Simulation summary

HSE06 ΔSCF on r2SCAN+rVV10 geometries predicts that a Ta atom (bonded to 5 Cl, and to O of the surface) of intact adsorbed TaCl5 on hydroxylated monoclinic HfO2(-111), with 2.3 terminal OH and 2.3 bridging OH per nm² (coverage 0.76 per nm²) (remark: not checked against measurements; a bond of the surface opens; less sure, as electrons probably drifted into a level that the hole pulls down; less sure for a transition metal in a compound) has a XPS chemical shift of Ta 4f7/2 vs. Ta bonded to 5 Cl in TaCl<sub>5</sub>(g) of -1.80 eV.

ωB97M-V//ωB97X-D3(BJ) gives the gas-phase fragmentation [Si(NH<sub>3</sub>)]⁺ → Si⁺ + NH<sub>3</sub> (remark: not checked against measurements) a dissociation energy (T = 0 K) of 2.53 eV.

r2SCAN on r2SCAN+rVV10 geometries predicts that an O atom (bonded to C and Hf; accepting an H bond from O; one of 4 alike) of intact adsorbed Hf(OMe)4 on α-cristobalite SiO<sub>2</sub> (101) with silanol number α<sub>OH</sub> = 4.9 nm⁻² (single silanols) (surface coverage 0.61 nm⁻²) has a ground-state Bader charge of O of -1.23 e, a Bader charge on O in the core-hole state, including the charge of the hole of -0.71 e, a ΔN<sub>Bader</sub> of the adsorbate (core-hole state minus ground state, overestimates charge transfer) of 0.12 and a spread of initial-state O 1s binding-energy shifts over like sites (maximum minus minimum) of 0.16 eV.

transition-state theory on rev-vdW-DF2//r2SCAN+rVV10 (no better than guessing on published processes) gives the initial uptake of bis(diethylamino)silane with no inhibitor on clean Cu(111) vs. SiOCH modelled as methylated a-SiO<sub>2</sub> with 2.8 Si-CH<sub>3</sub>/nm² and 1.4 OH/nm² (precursor partial pressure 10 Pa) (remark: this method missed its lab check on sticking probabilities; first steps on ideal surfaces, not a film's selectivity; one patch of a glass that a learned potential made; the slab may have a lower form; this approach missed its lab check on selectivity; uptake on Cu(111) may be too high; uptake on SiOCH may be too high) a log10 of the relative uptake rate on Cu(111) versus SiOCH at 150 °C of 2.6, a log10 of the relative uptake rate on Cu(111) versus SiOCH at 250 °C of 3.5 and a log10 of the relative uptake rate on Cu(111) versus SiOCH at 350 °C of 4.2.

LAK on r2SCAN geometries gives a Zn atom (bonded to 4 O; 2.47 Å from the defect) at interstitial H (charge -1; as H on metal; nearest metals Zn at 1.6 Å, In at 2.1 Å, Zn at 2.5 Å, Ga at 2.5 Å and Zn at 3.2 Å) in amorphous 2:1:2 indium-gallium-zinc oxide (remark: such values missed their lab check; a learned potential made the glass; usually not the lowest form at this charge; includes a lasting rearrangement of the glass) a ⁶⁷Zn NMR quadrupolar coupling parameter C_Q of -13.6 MHz.

transition-state theory on optB88-vdW//r2SCAN+rVV10 gives the reaction RuO4 → RuO3* + O* (with further changes of bonds, opening one of the surface's Si-N bonds) on amorphous Si3N4 with 4.3 F and 4.3 NH per nm² (1.16 nm² cell, gas at 10 Pa) (remark: r2SCAN+rVV10 missed its lab check on sticking probabilities; a higher saddle may lie on the way; an unconfirmed saddle; an upper limit; its edge-sharing tetrahedra may be unusually reactive; one patch of a glass that a learned potential made; the slab has a lower form; with estimated vibrations) an Arrhenius parameter E<sub>a</sub> for the rate constant from the adsorbed state at 250 °C of 1.05 eV, a base-10 logarithm of the unimolecular rate constant from the adsorbed state in s⁻¹ at 250 °C of 1.0, a log10(k<sub>rev</sub>/s⁻¹) at 250 °C of -2.0 and a log10 of the reactive uptake coefficient at 250 °C of -9.3.

harmonic transition-state theory on RPBE//rev-vdW-DF2 predicts that breakdown of Rh(PF<sub>3</sub>)<sub>4</sub> already adsorbed on rhodium (111) into Rh(PF<sub>3</sub>)<sub>3</sub>* and PF<sub>3</sub>* (remark: a bond is so stretched that an adsorbate may be little more than its pieces) has a base-10 logarithm of the per-site reverse rate constant in s⁻¹ at 300 °C and unit coverages of -6.6.

ωB97M-V//ωB97X-D3(BJ) predicts that the gas-phase dissociative ionization e⁻ + SrH2 → SrH⁺ + H + 2 e⁻ (remark: not checked against measurements) has a thermodynamic threshold (T = 0 K) of 7.70 eV.

scalar-relativistic PBE0 predicts that the potassium–mercury neutral-atom pair in isolation (state: lowest found, energy reference: free atoms) (remark: not checked against measurements) has an interatomic potential at 0.3 Å of 8735.1 eV, an interatomic potential at 0.35 Å of 5882.3 eV, an interatomic potential at 0.4 Å of 4071.3 eV, an interatomic potential at 0.45 Å of 2886.4 eV, an interatomic potential at 0.5 Å of 2100.5 eV and an interatomic potential at 0.6 Å of 1190.2 eV.

ωB97M-V//ωB97X-D3(BJ) predicts that the gas-phase dissociation SiFBrI2⁻ → SiFI2 + Br⁻ (remark: not checked against measurements) has a dissociation energy (T = 0 K) of 2.07 eV.

PBEsol + Boltzmann transport with a constant relaxation time predicts that Ni3Bi2S2 in C2/m (r2SCAN structure, axes c < b < a) (remark: the same calculation in r2SCAN missed its lab check on Hall coefficients for a constant mean free path) has a direction-averaged ordinary low-field Hall coefficient R<sub>H</sub> at 295 K (negative for electrons) of 3.22 ×10⁻¹⁰ m³/C.

hybrid DFT (HSE06) gives molecular O<sub>2</sub> at an interstitial site in a-In-Zn-O (In:Zn atomic ratio 2:1) (at a site beside a void where it rests at charge 0 as a triplet O2 molecule, with O bonded to Zn at 2.33 Å, and O bonded to Zn at 2.35 Å) (remark: a learned potential made the glass; not checked against measurements, and a related check on crystals missed; one site in one model; includes a lasting rearrangement of the glass) a defect correlation energy U_eff of 0.28 eV.

DD-PBE0 gives an O vacancy that has trapped two H in amorphous In–Ga–Zn oxide of composition In:Ga:Zn = 5:1:3 (average over sites) (remark: a learned potential made the glass; not checked against measurements) an E<sub>a</sub>,min of a single metal-to-metal H hop, q = 0 of 0.84 eV.

DFT (r2SCAN) gives the Σ3 (11-1)/(-1-15)[1-10] asymmetric tilt grain boundary in fcc Cu (remark: a lower structure may exist) a nearest-neighbor Cu-Cu distance (shortest) of 2.41 Å.

r2SCAN+rVV10 gives rock salt GaN with Yb on 16.7% of the cation sites (stress-free, one quasi-random Ga40Yb8N48 cell) (remark: not checked against measurements) an a lattice parameter of 4.333 Å.

RPBE on rescaled r2SCAN geometries predicts that a free-standing (111) slab, 0.62 nm thick, of nickel disilicide (NiSi<sub>2</sub>) in #225 (6-atomic-layer slab, both surfaces Si-terminated, unrelaxed spacing of 0.78 Å to the subsurface Ni layer, ordered O adlayer (8 atoms/nm²) on the top surface, T = 300 K, transport along [1-21]) (remark: not checked against measurements) has a ballistic conductance per width G/W at -0.2 eV relative to the Fermi level of 2.44 G₀/nm, a ballistic conductance per width G/W at -0.1 eV relative to the Fermi level of 2.58 G₀/nm, a ballistic conductance per width G/W at +0.1 eV relative to the Fermi level of 3.87 G₀/nm and a ballistic conductance per width G/W at +0.2 eV relative to the Fermi level of 4.20 G₀/nm.